{"compound": "Ga4Pt2RhSr", "space_group": "R-3m, #166", "method": "r2SCAN", "orbital-resolved DOS at EF for Sr 4d (eV⁻¹ per Sr atom)": 0.38, "orbital-resolved DOS at EF for Rh 4d (eV⁻¹ per Rh atom)": 0.72, "orbital-resolved DOS at EF for Pt 5d (eV⁻¹ per Pt atom)": 0.38, "orbital-resolved DOS at EF for Ga 4s (eV⁻¹ per Ga atom)": 0.081, "orbital-resolved DOS at EF for Ga 4p (eV⁻¹ per Ga atom)": 0.34}
{"compound": "InNi5Eu", "space_group": "R-3m, #166", "method": "r2SCAN", "orbital-resolved DOS at EF for Eu 5d (eV⁻¹ per Eu atom)": 0.28, "orbital-resolved DOS at EF for Eu 4f (eV⁻¹ per Eu atom)": 2.04, "orbital-resolved DOS at EF for Ni 3d (eV⁻¹ per Ni atom)": 0.81, "orbital-resolved DOS at EF for In 5s (eV⁻¹ per In atom)": 0.079, "orbital-resolved DOS at EF for In 5p (eV⁻¹ per In atom)": 0.33}
{"compound": "W7Co6", "space_group": "R-3m", "method": "r2SCAN", "orbital-resolved DOS at EF for W 5d (eV⁻¹ per W atom)": 0.67, "orbital-resolved DOS at EF for Co 3d (eV⁻¹ per Co atom)": 0.93}
{"compound": "Sn3RhCo2", "space_group": "Cmmm, #65", "method": "r2SCAN", "orbital-resolved DOS at EF for Co 3d (eV⁻¹ per Co atom)": 0.48, "orbital-resolved DOS at EF for Rh 4d (eV⁻¹ per Rh atom)": 0.26, "orbital-resolved DOS at EF for Sn 5s (eV⁻¹ per Sn atom)": 0.024, "orbital-resolved DOS at EF for Sn 5p (eV⁻¹ per Sn atom)": 0.19}